Calculated properties

molybdenum [Im-3m], step along [0-11] (that of faces tilted towards (100)) on the (211) surface, no reconstruction, monolayer-high; GGA-PBEsol (remark: the same calculation in r2SCAN+rVV10 missed its lab check; depends on the convention for the terraces' area, here their perpendicular projection); E_step per unit length (extrapolated to L → ∞ from terrace widths L = 4.5–15.4 Å): 106.8 meV/Å
MeOH adsorbed on fluorinated β-Ga2O3(010), with 2.9 terminal F and 8.7 bridging F per nm², molecular adsorption, coverage 0.73 nm⁻²; r²SCAN+rVV10 (remark: the surface is metastable, as it has a lower form); deformation energy of the surface: 0.46 eV; adsorbate distortion energy: 0.08 eV; adsorbate-surface interaction energy E_int at the adsorbed geometry: -2.39 eV; non-local dispersion part of the adsorption energy: -0.19 eV; ΔZPE of adsorption: 0.10 eV; maximum adsorbate vibrational wavenumber (harmonic approximation): 3179 cm^-1